Simulation summary

Calculations on FeNiF4 (space group Cmmm) with DFT-PBE yield a K_0 of 103 GPa.
With Tersoff (force field), we obtain for diamond cubic Si (space group Fd-3m) a K_0 of 99 GPa. When it is measured, the bulk modulus is 98 GPa (cubic diamond, 298 K).
Calculations on Zr₃TaC₄ (zirconium tantalum carbide) (space group R3̄m) with PET-OMat-S (machine-learned potential) yield a K_0 of 238 GPa.
With SevenNet-l3i5+D3(BJ) (machine-learned potential), we obtain for GaAlN2 (space group Cm) (+1% biaxial strain in the (001) plane) an average volume per atom of 11 Å³ per atom.